Simulation summary

- I/C54-TiSi2(111) adlayer system with atomic I on the Si termination, surface cell area 1.36 nm²: optB88-vdW//rev-vdW-DF2 (remark: not checked against measurements) mean formation energy per adsorbate (0.7 per nm², against I2(g)) -1.34 eV, mean formation energy per adsorbate (2.2 per nm², against I2(g)) -1.35 eV, mean formation energy per adsorbate (3.7 per nm², against I2(g)) -1.35 eV, mean formation energy per adsorbate (4.4 per nm², against I2(g)) -1.35 eV, mean formation energy per adsorbate (5.1 per nm², against I2(g)) -1.28 eV, mean formation energy per adsorbate (5.9 per nm², against I2(g)) -1.24 eV
- adlayer of MoCp on Mo/Si-terminated tetragonal MoSi2(110), surface cell area 1.25 nm²: r2SCAN+rVV10//rev-vdW-DF2 (remark: not checked against measurements; the surface itself rearranges) mean formation energy per adsorbate (3.2 per nm², against Mo(s), CH4(g) and H2(g)) 5.41 eV
- SiCl* on Co/Si-terminated CoSi2(110), surface cell area 1.21 nm²: r2SCAN+rVV10//rev-vdW-DF2 (remark: not checked against measurements; lies above a mixture of thinner and denser layers in rev-vdW-DF2) mean formation energy per adsorbate (3.3 per nm², against SiH4(g), HCl(g) and H2(g)) -1.81 eV, mean formation energy per adsorbate (4.9 per nm², against SiH4(g), HCl(g) and H2(g)) -1.74 eV, mean formation energy per adsorbate (8.2 per nm², against SiH4(g), HCl(g) and H2(g)) -1.74 eV
- layer of I adatoms on the (111) surface of Ir, surface cell area 1.03 nm²: r2SCAN+rVV10//rev-vdW-DF2 mean formation energy per adsorbate (1.0 per nm², against I2(g)) -2.31 eV, mean formation energy per adsorbate (1.9 per nm², against I2(g)) -2.26 eV, mean formation energy per adsorbate (2.9 per nm², against I2(g)) -2.22 eV, mean formation energy per adsorbate (3.9 per nm², against I2(g)) -2.18 eV, mean formation energy per adsorbate (4.8 per nm², against I2(g)) -2.08 eV, mean formation energy per adsorbate (5.8 per nm², against I2(g)) -1.97 eV
- Al/Rh-terminated RhAl(110) with an adlayer of Cl atoms, surface cell area 1.01 nm²: RPBE//rev-vdW-DF2 (remark: not checked against measurements) mean formation energy per adsorbate (1.0 per nm², against Cl2(g)) -1.71 eV, mean formation energy per adsorbate (3.0 per nm², against Cl2(g)) -1.72 eV, mean formation energy per adsorbate (4.0 per nm², against Cl2(g)) -1.74 eV, mean formation energy per adsorbate (5.9 per nm², against Cl2(g)) -1.65 eV, mean formation energy per adsorbate (6.9 per nm², against Cl2(g)) -1.54 eV, mean formation energy per adsorbate (7.9 per nm², against Cl2(g)) -1.51 eV
- EtCp adlayer on Al/Ni-terminated NiAl(110), surface cell area 0.94 nm²: rev-vdW-DF2 (remark: not checked against measurements) mean formation energy per adsorbate (1.1 per nm², against CH4(g) and H2(g)) 6.43 eV, mean formation energy per adsorbate (2.1 per nm², against CH4(g) and H2(g)) 6.49 eV, mean formation energy per adsorbate (3.2 per nm², against CH4(g) and H2(g)) 6.71 eV, mean formation energy per adsorbate (4.3 per nm², against CH4(g) and H2(g)) 6.81 eV
- Me-amd/CoSi(100) (Co/Si-terminated), 1.17 nm² cell, Me-amd: N,N'-dimethylacetamidinate: optB88-vdW//rev-vdW-DF2 (remark: not checked against measurements) mean formation energy per adsorbate (0.9 per nm², against CH4(g), NH3(g) and H2(g)) 2.27 eV, mean formation energy per adsorbate (1.7 per nm², against CH4(g), NH3(g) and H2(g)) 2.27 eV, mean formation energy per adsorbate (2.6 per nm², against CH4(g), NH3(g) and H2(g)) 2.27 eV, mean formation energy per adsorbate (3.4 per nm², against CH4(g), NH3(g) and H2(g)) 2.62 eV
- rhodium (211) surface with adsorbed NH2, surface cell area 1.07 nm²: r2SCAN+rVV10//rev-vdW-DF2 (remark: the surface itself rearranges; the slab's lower magnetic state isn't used) mean formation energy per adsorbate (15.0 per nm², against NH3(g) and H2(g)) 0.04 eV
- CH3C* on Al/Co-terminated CoAl(110), surface cell area 0.91 nm²: RPBE//rev-vdW-DF2 (remark: not checked against measurements; the program warned about an electronic state) mean formation energy per adsorbate (5.5 per nm², against CH4(g) and H2(g)) 2.04 eV, mean formation energy per adsorbate (6.6 per nm², against CH4(g) and H2(g)) 2.19 eV, mean formation energy per adsorbate (7.7 per nm², against CH4(g) and H2(g)) 2.41 eV, mean formation energy per adsorbate (8.8 per nm², against CH4(g) and H2(g)) 2.60 eV
- ruthenium (10-15) surface with adsorbed CN, surface cell area 1.35 nm²: RPBE//rev-vdW-DF2 (remark: lies above a mixture of thinner and denser layers in rev-vdW-DF2) mean formation energy per adsorbate (10.3 per nm², against CH4(g), NH3(g) and H2(g)) 2.76 eV
- an adlayer of SiF on Si-terminated Mo5Si3(110), 1.01 nm² cell: r2SCAN+rVV10//rev-vdW-DF2 (remark: not checked against measurements; lies above a mixture of thinner and denser layers in rev-vdW-DF2) mean formation energy per adsorbate (6.0 per nm², against HF(g), SiH4(g) and H2(g)) -1.55 eV
- layer of O adatoms on the Al-terminated (110) surface of Al3Ta, surface cell area 1.4 nm²: RPBE//rev-vdW-DF2 (remark: not checked against measurements; lies above a mixture of thinner and denser layers in rev-vdW-DF2) mean formation energy per adsorbate (4.3 per nm², against O2(g)) -3.54 eV, mean formation energy per adsorbate (8.6 per nm², against O2(g)) -3.50 eV, mean formation energy per adsorbate (10.8 per nm², against O2(g)) -3.51 eV
- layer of Al adatoms on the (111) surface of Ni, surface cell area 0.85 nm²: RPBE//rev-vdW-DF2 (remark: not checked against measurements; at best metastable in rev-vdW-DF2; lies above a mixture of thinner and denser layers in rev-vdW-DF2) mean formation energy per adsorbate (16.5 per nm², against Al(s)) -0.39 eV
- OH adlayer on the Ni/Si-terminated NiSi(010) surface (b < a < c), surface cell area 1.16 nm²: optB88-vdW//rev-vdW-DF2 (remark: not checked against measurements; at best metastable in rev-vdW-DF2; lies above a mixture of thinner and denser layers in rev-vdW-DF2) mean formation energy per adsorbate (7.8 per nm², against H2O(g) and H2(g)) -1.28 eV
- an adlayer of HCOO on Mo(111), 1.2 nm² cell: rev-vdW-DF2 (remark: the surface itself rearranges) mean formation energy per adsorbate (11.6 per nm², against H2O(g), CH4(g) and H2(g)) 0.99 eV
- CH3O overlayer on the Si-terminated (011) face of IrSi (b < a < c axis setting), surface cell area 1.57 nm²: r2SCAN+rVV10//rev-vdW-DF2 (remark: not checked against measurements) mean formation energy per adsorbate (0.6 per nm², against CH4(g), H2O(g) and H2(g)) -0.28 eV, mean formation energy per adsorbate (2.5 per nm², against CH4(g), H2O(g) and H2(g)) -0.26 eV, mean formation energy per adsorbate (3.8 per nm², against CH4(g), H2O(g) and H2(g)) -0.26 eV, mean formation energy per adsorbate (5.1 per nm², against CH4(g), H2O(g) and H2(g)) -0.26 eV
- adlayer of WCp on W(110), surface cell area 1.78 nm²: rev-vdW-DF2 (remark: not checked against measurements; lies above a mixture of thinner and denser layers in rev-vdW-DF2) mean formation energy per adsorbate (1.1 per nm², against W(s), CH4(g) and H2(g)) 4.46 eV
- OH adsorbed on Al-terminated θ-CuAl2(001), surface cell area 1.46 nm²: r2SCAN+rVV10//rev-vdW-DF2 (remark: not checked against measurements; the surface itself rearranges; lies above a mixture of thinner and denser layers in rev-vdW-DF2) mean formation energy per adsorbate (5.5 per nm², against H2O(g) and H2(g)) -1.63 eV, mean formation energy per adsorbate (8.2 per nm², against H2O(g) and H2(g)) -1.68 eV
- layer of OH adsorbates on the mixed Sc–Si termination of ScSi(010) (axis convention c < a < b), surface cell area 1.16 nm²: rev-vdW-DF2 (remark: not checked against measurements; the surface itself rearranges) mean formation energy per adsorbate (6.9 per nm², against H2O(g) and H2(g)) -1.64 eV, mean formation energy per adsorbate (8.6 per nm², against H2O(g) and H2(g)) -1.61 eV, mean formation energy per adsorbate (10.3 per nm², against H2O(g) and H2(g)) -1.58 eV, mean formation energy per adsorbate (12.0 per nm², against H2O(g) and H2(g)) -1.51 eV, mean formation energy per adsorbate (13.8 per nm², against H2O(g) and H2(g)) -1.45 eV
- atomic iodine on the Si-terminated (011) face of PtSi (axes b < a < c), surface cell area 1.58 nm²: rev-vdW-DF2 (remark: not checked against measurements) mean formation energy per adsorbate (0.6 per nm², against I2(g)) -1.61 eV, mean formation energy per adsorbate (2.5 per nm², against I2(g)) -1.64 eV, mean formation energy per adsorbate (3.8 per nm², against I2(g)) -1.65 eV, mean formation energy per adsorbate (5.1 per nm², against I2(g)) -1.65 eV, mean formation energy per adsorbate (5.7 per nm², against I2(g)) -1.49 eV, mean formation energy per adsorbate (6.3 per nm², against I2(g)) -1.37 eV
- N/Ti-terminated TiN(100) with an adlayer of F atoms, surface cell area 1.07 nm²: optB88-vdW//rev-vdW-DF2 (remark: not checked against measurements; the surface itself rearranges; at best metastable in rev-vdW-DF2; may be far too high, as forms that rebuild the surface were set aside) mean formation energy per adsorbate (16.8 per nm², against F2(g)) -3.44 eV
- layer of N* adatoms on Si-terminated TiSi(210) (axis convention b < c < a), surface cell area 0.97 nm²: r2SCAN+rVV10//rev-vdW-DF2 (remark: not checked against measurements; may be too high, as it was run without spin) mean formation energy per adsorbate (1.0 per nm², against N2(g)) -1.29 eV, mean formation energy per adsorbate (4.1 per nm², against N2(g)) -1.28 eV, mean formation energy per adsorbate (6.2 per nm², against N2(g)) -1.22 eV, mean formation energy per adsorbate (8.2 per nm², against N2(g)) -1.17 eV
- layer of P adatoms on the Si-terminated (110) surface of Mo3Si, surface cell area 1.35 nm²: r2SCAN+rVV10//rev-vdW-DF2 (remark: not checked against measurements; at best metastable in rev-vdW-DF2) mean formation energy per adsorbate (17.7 per nm², against PH3(g) and H2(g)) -0.29 eV, mean formation energy per adsorbate (18.5 per nm², against PH3(g) and H2(g)) -0.22 eV
- C5H5 adsorbed on Co(0001), surface cell area 0.85 nm²: r2SCAN+rVV10//rev-vdW-DF2 (remark: not checked against measurements) mean formation energy per adsorbate (1.2 per nm², against CH4(g) and H2(g)) 4.96 eV, mean formation energy per adsorbate (2.4 per nm², against CH4(g) and H2(g)) 5.22 eV
- layer of C adatoms on the Si-terminated (10-12) surface of TaSi2, surface cell area 1.53 nm²: RPBE//rev-vdW-DF2 (remark: not checked against measurements; the surface itself rearranges; lies above a mixture of thinner and denser layers in rev-vdW-DF2) mean formation energy per adsorbate (7.9 per nm², against CH4(g) and H2(g)) 2.45 eV, mean formation energy per adsorbate (9.8 per nm², against CH4(g) and H2(g)) 2.49 eV
- adlayer of dmap on Ni-terminated δ-Ni2Si(100) (axes b < a < c), 1.57 nm² cell, dmap: 1-dimethylamino-2-propoxide: rev-vdW-DF2 (remark: not checked against measurements; a forced packing, past saturation) mean formation energy per adsorbate (3.8 per nm², against CH4(g), H2O(g), NH3(g) and H2(g)) 4.03 eV
- layer of surface-bound H atoms on (021)-oriented ZrSi2 with silicon termination (unit cell with c < a < b), surface cell area 0.92 nm²: r2SCAN+rVV10//rev-vdW-DF2 (remark: not checked against measurements; at best metastable in rev-vdW-DF2) mean formation energy per adsorbate (21.8 per nm², against H2(g)) -0.12 eV